| formula | symmetry | case | method | remark | substitutional energy [eV] |
|---|---|---|---|---|---|
| Ni2Ge | P63/mmc | As substituting for Ni (11-fold site), 1 in 24 | MS-PBEl | doubtful: it includes the strain energy of another functional's geometry | 2.5 |